Simulation summary

a-SiO2 with a surface OH coverage of 4.1 per nm², reaction O-H* + Mo(NMe2)4 → O-Mo(NMe2)3* + HNMe2 (Mo(NMe2)4 = tetrakis(dimethylamido)molybdenum) at a full inhibitor layer of (dimethylamino)trimethylsilane (bound by SiMe3(NMe2) + H* → SiC3H9* + C2H7N; 2.8 per nm²), 1.45 nm² supercell, gas pressure 10 Pa | transition-state theory on HSE06-D3(BJ)//r²SCAN+rVV10 (remark: not checked against measurements; from a constrained structure, not a true saddle; one patch of a glass that a learned potential made; the slab has a lower form; with estimated vibrations) | Arrhenius activation energy for reaction from the adsorbed state (250 °C) 2.69 eV | log10(k/s⁻¹) from the adsorbed state at 250 °C -16.1 | log10 of the reverse rate constant in s⁻¹ at 250 °C 6.5 | log10 γ (γ = reaction probability per collision) at 250 °C -30.2